{"compound": "pristine am-HfO2 surface", "system": "C atom (in C2H5S; bonded to 2 H, C and S) of reacted EtSH (split into C2H5S (on Hf) and H (on O)), at a coverage of 0.84/nm²", "method": "HSE06 ΔSCF on r2SCAN+rVV10 geometries", "remark": "not checked against measurements; one small patch, and a learned potential made the glass; other products may be lower", "core-level C 1s binding-energy shift (relative to C bonded to 2 H, C and S in gaseous EtSH) [eV]": -1.69}
{"compound": "titanium silicide (TiSi2)", "space_group": "Cmcm", "system": "interstitial Cr (Cr_{i}) diffusion, axes a < c < b", "method": "r²SCAN", "remark": "not checked against measurements", "migration barrier (within the (010) plane) [eV]": 3.13, "upper bound on the migration barrier (in all three dimensions) [eV]": 4.02, "solution energy at the highest saddle (against bulk Cr) [eV]": 5.22}
{"compound": "non-crystalline In-Zn oxide of metal composition In:Zn = 1:3", "system": "Zn atom (bonded to 4 O; 2.53 Å from the defect) at an O vacancy with one H 3.2 Å away (charge -1; as H on metal; the missing O was bonded to 4 Zn; the metals nearest to the vacant site are Zn at 1.5 Å, Zn at 1.6 Å, Zn at 2.0 Å, Zn at 2.7 Å and Zn at 3.2 Å)", "method": "r²SCAN", "remark": "such values missed their lab check; a learned potential made the glass; it may ionize in a larger cell; metals trap two of the electrons, and in HSE06 such forms are almost never as stable as charge +1", "quadrupole coupling C_Q of ⁶⁷Zn [MHz]": 20.0, "field-gradient asymmetry η": 0.61}
{"compound": "non-crystalline In-Ga oxide of metal composition In:Ga = 1:5", "system": "Ga atom (neighbours O at 1.84, 1.85, 1.87 and 1.87 Å; nearest metal Ga at 3.04 Å; 4.63 Å from the defect) at an O vacancy (charge +1; the missing O was bonded to 1 In and 2 Ga; nearest metals In at 2.1 Å, Ga at 2.2 Å, Ga at 2.4 Å, Ga at 2.8 Å and Ga at 2.8 Å)", "method": "r²SCAN", "remark": "a learned potential made the glass; this form is never the stable one in HSE06", "net s spin on the atom (in its PAW sphere) [electrons]": 0.005, "net p spin on the atom (in its PAW sphere) [electrons]": 0.004, "net d spin on the atom (in its PAW sphere) [electrons]": 0.001}